Simulation summary

Task: estimate the r2SCAN+U result for monoclinic Cr₂VO₅ (space group P2/c).
Answer: cell volume per atom 10 Å³ per atom

Q: What does DFT-r2SCAN give for a (011̄2)-oriented surface of trigonal AlAsO₄ (aluminum arsenate) (space group P3₁21)?
A: The surface energy per unit area is 0.9 J/m2.

Q: What does DFT-PBEsol give for tetragonal Mo₂CrSi₂ (space group P4/mbm)?
A: The cell volume per atom is 14 Å³ per atom.

Task: estimate the DFT-r2SCAN result for the (211) surface of CsCl-type CsI (space group Pm-3m).
Answer: surface energy per unit area 0.1 J/m2

Q: What does DFT-r2SCAN give for monoclinic KGd₄H₃Br₈ (space group Pm)?
A: The largest local moment is 6.93 μ_B, the saturation magnetization is 0.00 T and the energetic preference for ferromagnetism over the lowest-lying alternative ordering is -23 meV per magnetic atom.

Q: What does DFT-r2SCAN give for tetragonal Ba₃FeTiN₄ (space group P4/nmm)?
A: The crystal density is 5.53 g/cm³, the energy above the lowest-energy combination of other phases is 99 meV per atom, the E_coh is 4.81 eV per atom and the DOS at EF is 0.23 per eV per atom.

Task: estimate the r2SCAN+rVV10 result for orthorhombic Ca₂PtHgAs₂ (space group Pmmn).
Answer: calculated bandgap 0.0 eV

Q: What does DFT-r2SCAN give for tetragonal ordered Cd₀.₅Zn₀.₅Te (space group P4̄m2)?
A: The total magnetic moment per atom is 0.0 μ_B/atom.